bare (100) face of TiN, surface Ti atom (bonded to 5 N, and to O of the adsorbate; 0.5 Å above the adsorbate-free surface's top heavy atom; one of 3 alike) beside reacted O3 (split into 3 × O (on Ti)), at a coverage of 0.86/nm² | PBEsol ΔSCF on r2SCAN+rVV10 geometries (remark: its lab check passed, but had no case like this; other products may be lower) | Ti 2p3/2 relative binding energy (substrate line set to zero): 0.00 eV
clean C54-TiSi2(001) slab, surface Ti atom (bonded to 9 Si, and to N of the adsorbate; 2.1 Å below the adsorbate-free surface's top heavy atom) beside reacted NF3 (split into N (on Si and Ti), F (on Si) and 2 × F (on Ti)), at a coverage of 0.64/nm² | PBEsol ΔSCF on r2SCAN+rVV10 geometries (remark: its lab check passed, but had no case like this; the thin slab distorts; the surface is metastable, as it has a lower form; other products may be lower) | Ti 2p3/2 relative binding energy (substrate line set to zero): 0.29 eV